Calculated properties

- dried a-SiO2 slab with a free OH coverage of 1.4 nm⁻² and strained Si exposed at the surface, surface Si atom (bonded to 4 O, and to N of the adsorbate; 1.0 Å below the adsorbate-free surface's top heavy atom) beside intact adsorbed ZrCp(NMe2)3, coverage 0.69 per nm²: r²SCAN+rVV10 (remark: one small patch, and a learned potential made the glass; the surface is metastable, as it has a lower form; partly dissociated, with a bond stretched by over 18%; at best metastable, as a reacted form is lower) shortest bond length Si-O 1.67 Å, longest bond length Si-O 1.77 Å, bond length Si-N (to the adsorbate) 1.87 Å